Relaxed structures from a DFT study of these cases:
- cleavage on the (11-20) plane of MoC (P-6m2); WC-type structure
- the (11-20) surface of MoC (P-6m2); WC-type structure, cut between atomic planes 1.46 Å apart, with Mo and C outermost on both sides

They can include metastable forms, forms that only their symmetry keeps from distorting, and reference structures, such as a clean host or a free molecule. Many lattices were held, and may come from another functional. Learned potentials proposed many of the starting structures, and made any amorphous part.

A slab (11 C and 11 Mo atoms), relaxed in r2SCAN with the first 6 atoms held:
22
Lattice="2.8178 0 0 0 5.043 0 0 0 27.1" pbc="T T F"
C 1.408 0.841 12.073
Mo 2.817 2.522 12.073
Mo 2.817 0 13.529
C 1.408 3.362 13.529
C 1.408 0.841 14.985
Mo 2.817 2.522 14.985
Mo 2.817 2.449 6.348
C 1.408 0.999 6.43
Mo 2.817 0.014 7.715
C 1.408 3.393 7.706
C 1.408 0.851 9.172
Mo 2.817 2.533 9.166
Mo 2.817 0.001 10.613
C 1.408 3.363 10.622
Mo 2.817 0.001 16.445
C 1.408 3.363 16.436
C 1.408 0.851 17.886
Mo 2.817 2.533 17.892
Mo 2.817 0.014 19.343
C 1.408 3.393 19.352
C 1.408 0.999 20.628
Mo 2.817 2.449 20.71
